According to PBEsol, the band of the Si-H stretch of SiH bonded to three Si (2 modes per cell) at the reacting site after the step O-H* + MoO2Cl2 → O-MoO2Cl* + HCl on Si(100)-(2×1), with one OH and one H on each dimer, and every OH on the same side of the row (1.2 nm² cell) (remark: not checked against measurements; the product may have lower forms) has an IR intensity per cell with the field normal to the surface of 15 km/mol. At the PBEsol level, the band of the antisymmetric Si-O stretch of O bonded to two Si (the higher in wavenumber of 2 such; one mode per cell) on trimethylsilylated α-cristobalite SiO₂(101) (2.4 OSiMe3/nm², 2.4 OH/nm²) (1.6 nm² cell) (remark: not checked against measurements; one of several forms of this termination) shows an IR intensity per cell with the field normal to the surface of 590 km/mol.